{"compound": "hydroxylated α-Al2O3(0001) slab with a terminal OH density of 5.1 nm⁻² and a bridging OH density of 5.1 nm⁻²", "system": "etch step *Al + *OH + HCl(g) + H2O(g) → *Al-Cl + H2O(g) + H2O(g) (HCl turning OH into H2O, with H2O as the proton's relay), in-plane cell area of 1.37 nm²", "method": "r2SCAN+rVV10", "zero-point contribution to the pre-reaction co-adsorption energy of the two molecules [eV]": 0.18, "ZPE correction to the reaction energy (separated reactants → separated products) [eV]": 0.06}